WC run on GeO₄Si (P2₁/c) finished: electron band mass = 0.36 m_0
MS-PBEl run on Ba2Mg2BiAsH2 (P21/m) (remark: doubtful) finished: electron band mass = 0.52 m_0
HSE06 run on FrK2NbO4 (I-42m) finished: electron band mass = 0.52 m_0
r2SCAN run on CaCu₄O₄Sr (I-4m2) finished: electron band mass = 0.34 m_0
r2SCAN run on As₂PSbSi₂Zn₂ (C2) finished: electron band mass = 0.21 m_0
mBJ run on titanite-type AlCaFO₄Si finished: electron band mass = 0.58 m_0
r²SCAN+D3(BJ) run on Zr3S2Se4 (R3) finished: electron band mass = 0.58 m_0
r²SCAN+D3(BJ) run on Bi3SbS8 (Cm) finished: electron band mass = 0.48 m_0
HSE06+D3(BJ) run on Hf₂S₁₀SnZr₂ (C2/m), isolated sheet, 2 layers finished: electron band mass = 0.44 m_0
PBEsol run on Ba₂SiS₄ (barium orthothiosilicate) (P2₁/m) finished: electron band mass = 0.91 m_0
PBEsol run on Ag₂Ga₂GeO₆ (C2/m) finished: electron band mass = 0.39 m_0
MS-B86bl run on Br₂LuS₂Sc (Pmm2), isolated sheet, 1 layer finished: electron band mass = 1.03 m_0